MACE-MPA-0 (machine-learned potential) predicts that GaIn₆Mg₅ (Immm) (remark: without LO-TO splitting) has a highest zone-center phonon frequency of 184 cm-1.
PET-OMat-S (machine-learned potential) predicts that CoRhScSi₂ (I4̄m2) (remark: without LO-TO splitting) has a highest zone-center phonon frequency of 484 cm-1.
DFT-PBEsol predicts that BaGaPdSr (R3m) (remark: without LO-TO splitting) has a highest zone-center phonon frequency of 187 cm-1.
DFT-PBEsol predicts that Bi₂O₂S₃Sr₂ (C2/m) (remark: without LO-TO splitting) has a highest zone-center phonon frequency of 560 cm-1.
MACE-MPA-0 (machine-learned potential) gives YInSn (P3m1) (remark: without LO-TO splitting) a highest zone-center phonon frequency of 153 cm-1.
SevenNet-l3i5 (machine-learned potential) predicts that BaGa₂Pt (R3̄m) (remark: without LO-TO splitting) has a highest zone-center phonon frequency of 137 cm-1.
MACE-MPA-0 (machine-learned potential) gives Cd₂CsNaSb₂ (P3̄m1) (remark: without LO-TO splitting) a highest zone-center phonon frequency of 165 cm-1.
DFT-PBEsol predicts that Ti₃W₂Zn (P4/mmm) (remark: without LO-TO splitting) has a highest zone-center phonon frequency of 282 cm-1.
PET-OMAD-S (machine-learned potential) predicts that Al₄Ru₅Ti (P4/mmm) (remark: without LO-TO splitting) has a highest zone-center phonon frequency of 351 cm-1.
DFT-PBEsol gives Ti3N (R-3c) (remark: without LO-TO splitting) a highest zone-center phonon frequency of 598 cm-1.
MEAM (force field) gives PdV (Pnma) (remark: without LO-TO splitting) a highest zone-center phonon frequency of 254 cm-1.
PET-MAD-S 1.6 (machine-learned potential) predicts that CHf₂Mg (R3m) (remark: without LO-TO splitting) has a highest zone-center phonon frequency of 573 cm-1.
rVV10 predicts that KC₂N₅H₄O₆ (P1) (remark: without LO-TO splitting) has a highest zone-center phonon frequency of 3541 cm-1.
PET-OMAD-S (machine-learned potential) gives Ag₂BaSrZn₂ (P3̄m1) (remark: without LO-TO splitting) a highest zone-center phonon frequency of 170 cm-1.
PET-OMat-S (machine-learned potential) gives Mg₂MnS₆Sc₂ (C2/m) (remark: without LO-TO splitting) a highest zone-center phonon frequency of 322 cm-1.
SevenNet-0 (machine-learned potential) gives Ru2PtNi (R3m) (remark: without LO-TO splitting) a highest zone-center phonon frequency of 267 cm-1.